Calculated properties

Compound	Space group	System	Theory	Remark	Result
F$_{6}$NiSc	R$\bar{3}$	under 6 GPa pressure	r2SCAN+rVV10	-	average volume per atom 11.0 A^3/atom
BaCl$_{4}$I$_{4}$Sr$_{3}$	I4mm	-	GGA-PBEsol	-	average volume per atom 35.2 A^3/atom
HfNiS$_{4}$Zr	Cm	(001) plane strained biaxially by -1%	PET-OMat-S+D3(BJ) (machine-learned potential)	-	strain energy per atom 2.028 meV/atom; average in-plane stress (σ$_{xx}$ + σ$_{yy}$)/2 (tensile > 0) -1.791 GPa
gallium(III) nitride	-	(10$\bar{1}$0) plane strained biaxially by +1%	Tersoff (force field)	-	strain energy per atom 2.630 meV/atom; average in-plane stress (σ$_{xx}$ + σ$_{yy}$)/2 (tensile > 0) 3.664 GPa
LiSe$_{2}$Ta	P$\bar{6}$m2	-	r2SCANh	-	computed energy gap 1.09 eV
Cs$_{2}$Se$_{4}$TlV	I$\bar{4}$2m	uniaxially strained by -2.25% along [110]	MACE-MPA-0+D3(BJ) (machine-learned potential)	-	lowest zone-centre optic mode frequency (negative when imaginary) 25.81 cm-1
BaGa$_{3}$Rh$_{2}$	P6/mmm	-	HSE06	-	E$_{f}$ -0.65 eV/atom
GeSi$_{5}$Sn$_{2}$	Pmm2	-	PET-OMat-S (machine-learned potential)	-	compression modulus 66 GPa
HgO$_{3}$Zn$_{2}$	R$\bar{3}$m	-	r2SCAN+D3(BJ)-ATM	doubtful	m$_{h}$* (harmonic average over directions) 1.077 mₑ
Ag$_{3}$AuSeTe	R3	-	revTPSS	-	average volume per atom 23.1 A^3/atom
O$_{6}$SSnSr	P312	-	DSH	-	computed minimum vertical band gap 6.684 eV
CdCu$_{2}$S$_{4}$Ti	I$\bar{4}$2m	uniaxially strained by -0.5% along [100]	HSE06	-	computed energy gap 1.75 eV